First-principles data

Formula, Space group, Functional, Result
orthorhombic yttrium tungstate, -, DFT-r2SCAN, self-trapping energy EST for electrons 0.78 eV; self-trapped electron level depth 2.18 eV
Ca3VN3, Cmcm, DFT-HSE06, calculated min. direct gap 1.89 eV